First-principles data

tetragonal P42/nmc Hf₀.₅Zr₀.₅O₂ with Y substituting 6.25% of the cation sites and charge-compensating vacancies on 1.56% of the O sites, clamped to the polar phase's (111) plane at +1% biaxial strain, in its own lowest orientation, one quasi-random Hf15Zr15Y2O63 cell by DFT (LDA) (remark: the same calculation in r2SCAN+rVV10 missed its lab check; the tetragonal cell is distorted, and is tetragonal only on average) -> mean static permittivity (at fixed strain) 38.1, static permittivity normal to the film (at fixed strain, with its fourfold axis at about 55° to the film's normal) 28.2, lowest principal static permittivity (at fixed strain) 21.8, middle principal static permittivity (at fixed strain) 36.6, highest principal static permittivity (at fixed strain) 56.1
BN (F-43m), W on B's site, charge +1, 2 unpaired electrons, no free-carrier scattering, 1e20 defects/cm³ by r2SCAN + T-matrix and Boltzmann transport (remark: this method missed its lab check on dopants that give free carriers; the defect's scattering is probably a little low; leaves out scattering by the defect's spin or reorientation) -> lattice thermal conductivity at 200 K 296 W/(m K), lattice thermal conductivity at 400 K 270 W/(m K), lattice thermal conductivity at 600 K 239 W/(m K)
bare AlN(10-10), surface Al atom (bonded to 3 N, and to Cl of the adsorbate; level with the adsorbate-free surface's top heavy atom; Al-N 1.84 to 1.91 Å, Al-adsorbate Cl 2.29 Å; one of 2 alike) beside intact adsorbed HfCl4, coverage 1.08 per nm² by HSE06 ΔSCF on r2SCAN+rVV10 geometries (remark: its lab check passed, but had no case like this; its calibration, in a metal, may not carry over) -> core-level Al 2p3/2 binding energy (from the vacuum level of the adsorbate-free surface, calibrated to one measured line) 78.70 eV
reaction of adsorbed BH₃ with adsorbed F to give adsorbed BH₂ and adsorbed HF on Ir(111) pre-covered with 7.8 F atoms per nm², 1.03 nm² cell by harmonic transition-state theory on RPBE//rev-vdW-DF2 (remark: may be too fast, as any rise to the separated fragments isn't counted) -> log10 of the forward rate constant in s⁻¹ (200 °C, per site at unit coverages) 7.2, log10 of the forward rate constant in s⁻¹ (300 °C, per site at unit coverages) 8.3, log10 of the forward rate constant in s⁻¹ (400 °C, per site at unit coverages) 9.0
gaseous B(PH3)⁻, triplet, anion of: (phosphine)boron by ωB97X-D3(BJ) -> zero-point energy 0.676 eV, lowest harmonic wavenumber 425 cm-1, highest harmonic wavenumber 2179 cm-1
CH₃CHCH₃ on Al-terminated Al₃Ti(110) by rev-vdW-DF2 -> shortest bond from adsorbate C to surface Al 2.05 Å, C-C bond length within the adsorbate 1.53 Å
WOCl₄ + SiH₃ → WOCl₃ + SiH₃Cl reaction with all species adsorbed on the Si-terminated (112) surface of the tetragonal phase of WSi₂ by harmonic transition-state theory on optB88-vdW//rev-vdW-DF2 (remark: the same calculation in rev-vdW-DF2 missed its lab check on barriers; the surface itself rearranges; further bonds break past the saddle) -> log10 of the backward rate constant in s⁻¹ (300 °C, per site at unit coverages) 3.1
SiH₃I on CsCl-structured RuSi(110), mixed Ru/Si termination by RPBE//rev-vdW-DF2 (remark: the same calculation in rev-vdW-DF2 missed its lab check on binding energies; a pose with a barely broken bond is lower; some starts fell apart, so it may be short-lived) -> harmonic free energy of adsorption at 10 Pa (200 °C) 0.32 eV, harmonic free energy of adsorption at 10 Pa (300 °C) 0.58 eV, harmonic free energy of adsorption at 10 Pa (400 °C) 0.83 eV
gas-phase dissociative ionization e⁻ + Ga(C5Me5)Me2 → Ga(C5Me5)Me + CH3⁺ + 2 e⁻ by PBE0-D3(BJ)//ωB97X-D3(BJ) (remark: not checked against measurements) -> thermochemical threshold energy at 0 K 12.93 eV
the aqueous equilibrium [In(H2O)6]³⁺ + C7H5O2⁻ ⇌ [In(C7H5O2)(H2O)5]²⁺ + H2O, ligand, in any protonation state: benzoate by PBE0-D3(BJ)/SMD//B3LYP-D4 with 12 explicit outer waters (remark: the same calculation in ωB97M-V/SMD missed its lab check; the method's mean absolute error on like measurements is 2.2 log units) -> log10 of the binding constant at 25 °C 4.2
low-density a-InGaZnO₄ model with ρ = 5.24 g·cm⁻³, O atom (of a hydroxyl; neighbours In at 2.11 Å (which has 5 O), Zn at 2.17 Å (4 O), Zn at 2.19 Å (4 O); H at 0.973 Å; 0.97 Å from the defect) at interstitial H (charge +1; as a hydroxyl; nearest metals In at 2.6 Å, Zn at 2.7 Å, Zn at 2.7 Å, Zn at 2.7 Å and Ga at 3.3 Å), 1 eV broadening, energy scale calibrated to ZnO's measured peak by r2SCAN with half a core hole (remark: such values missed their lab check; a learned potential made the glass) -> onset of the O K-edge absorption (where the cross-section reaches 0.25 Mb) 533.21 eV, centroid of the O K-edge absorption (over 528 to 548 eV) 539.76 eV, peak energy of the O K-edge absorption (the only peak) 538.3 eV
HN(CH₃)₂* → N(CH₃)₂* + H* on Co/Si-terminated CoSi(100) by RPBE//rev-vdW-DF2 -> activation barrier from the adsorbed reactant 1.30 eV, energy of the transition state relative to the gas-phase reactant 0.64 eV